slab model of the orthorhombic Pca21 Hf0.5Zr0.5O2 (011) surface (free-standing, 8 cation layers), c as the polar axis, Hf layers alternating with Zr layers, each surface carrying 5 adsorbed H2O per 37 Å² by PBEsol on r2SCAN+rVV10 geometries (remark: the same calculation in r2SCAN+rVV10 missed its lab check; includes the effect of the field from its faces' net charge; the bare film is only metastable) -> adsorption energy per H2O relative to the bare film (negative if favorable) -1.126 eV